DFT results

| Formula | Symmetry | Case | Method | Maximum long-time d-shell magnetic moment in the paramagnetic phase [μ_B] | Highest instantaneous on-site magnetic moment of the d electrons [μ_B] |
|---|---|---|---|---|---|
| FeRh2In | P4/mmm | -1.5% uniaxial strain along [100] | PBEsol+DMFT | 3.004 | 3.130 |
| TiFePt2 | Fmmm, No. 69 | - | PBEsol+DMFT | 2.362 | 2.639 |